When Zr2MoO6 in P2_1/c, no. 14 is calculated with r²SCAN, the mass density is 5.58 g/cm³, the E_coh per atom is 6.88 eV atom⁻¹ and the DOS at EF is 0.074 per eV per atom.